Crystal & Symmetry & Theory & Result & experiment \\
\hline
Li2Zr2NbN4 & R-3m & PBEsol & ρ$_{calc}$ 6.10 g/cm³; N(E$_F$) 0.25 per eV per atom & - \\
Mn$_3$Sb$_2$ & No. 137 & r2SCAN & ρ$_{calc}$ 5.31 g/cm³; formation energy with respect to competing phases 64 meV per atom; atomization energy per atom 3.09 eV per atom & - \\
skutterudite Ir$_2$Se$_3$Sn$_3$ & - & r2SCAN & ρ$_{calc}$ 8.84 g/cm³; formation energy with respect to competing phases -70 meV per atom; atomization energy per atom 4.46 eV per atom & density = 9.054 g/cm³ (rhombohedral, calculated from X-ray cell) \\
ClIZr & No. 12 & r2SCAN & ρ$_{calc}$ 4.93 g/cm³; formation energy with respect to competing phases 23 meV per atom; atomization energy per atom 4.23 eV per atom & - \\
Cs2TeSe2 & Imm2 & r2SCAN+rVV10 & ρ$_{calc}$ 4.94 g/cm³; formation energy with respect to competing phases 21 meV per atom; atomization energy per atom 2.91 eV per atom & - \\
Ge4Te2SeS & Cm & rev-vdW-DF2 & ρ$_{calc}$ 5.50 g/cm³; formation energy with respect to competing phases 26 meV per atom & - \\
Na2PtH2 & Fdd2 & r2SCAN & ρ$_{calc}$ 4.88 g/cm³; formation energy with respect to competing phases 78 meV per atom; atomization energy per atom 2.80 eV per atom & - \\
Au$_2$BrF & No. 35 & optB86b-vdW & ρ$_{calc}$ 9.39 g/cm³; formation energy with respect to competing phases 125 meV per atom & - \\
LuAP (lutetium orthoaluminate) & - & r2SCAN & ρ$_{calc}$ 8.37 g/cm³; formation energy with respect to competing phases 8 meV per atom; atomization energy per atom 6.90 eV per atom & density = 8.34 g/cm³ (perovskite, single crystal) \\
Bi$_2$CsPbPt$_3$ & No. 166 & r2SCAN & ρ$_{calc}$ 9.79 g/cm³; atomization energy per atom 3.72 eV per atom; N(E$_F$) 0.922 per eV per atom & - \\
Al$_2$Cu$_2$P$_7$Si$_3$ & No. 44 & r2SCAN & ρ$_{calc}$ 3.09 g/cm³; formation energy with respect to competing phases 42 meV per atom; atomization energy per atom 4.13 eV per atom; N(E$_F$) 0.19 per eV per atom & - \\
Cs$_2$F$_6$NaRh & No. 225 & PBEsol & ρ$_{calc}$ 5.11 g/cm³ & - \\